DFT results

Task: estimate the DD-PBE0 result for Cl_O in low-density a-InGaZnO<sub>4</sub> (4.75 g/cm³) (site: O, original first shell: 3 Zn at 1.95/2.00/2.05 Å + 1 In at 2.06 Å) (remark: a learned potential made the glass; not checked against measurements; one site in one model; includes a lasting rearrangement of the glass).
Answer: transition level below conduction band (+1/-1) 0.42 eV